Simulation summary

free-standing (010) slab of monoclinic (P21/c) HfO2 with 6 cation layers, H2O uptake: 2 per 26 Å² per face / HSE06 on r²SCAN+rVV10 geometries (remark: the same calculation in r2SCAN+rVV10 missed its lab check) / surface formation energy (mean of both faces, relative to the crystal and free H2O at 0 K): -0.1 J/m2 / ΔE_ads per H2O vs. the bare slab (exothermic if negative): -1.270 eV
vacuum-separated ZrO2 (110) slab containing 6 cation planes and constructed from the tetragonal structure (space group P42/nmc), 3 adsorbed H2O per face per 26 Å² surface unit cell, indices based on a 3.6 × 3.6 × 5.2 Å unit cell / r²SCAN+rVV10 (remark: this method missed its lab check) / surface formation energy (mean of both faces, relative to the crystal and free H2O at 0 K): -0.6 J/m2 / ΔE_ads per H2O vs. the bare slab (exothermic if negative): -1.510 eV
vacuum-separated Hf0.5Zr0.5O2 (101) slab containing 6 cation planes and constructed from the tetragonal structure (space group P42/nmc), bare slab with cations ordered in alternating Hf and Zr planes, Miller indices for a 3.6 × 3.6 × 5.2 Å cell / r²SCAN on r²SCAN+rVV10 geometries (remark: not checked against measurements) / surface formation energy (mean of both faces): 1.3 J/m2 / total energy relative to the bulk m-phase (P21/c): 413.6 meV per cation / E_rel of the parent crystal (reference: bulk monoclinic P21/c): 114.1 meV per cation / absolute vacuum-level difference between the two surfaces: 0.02 eV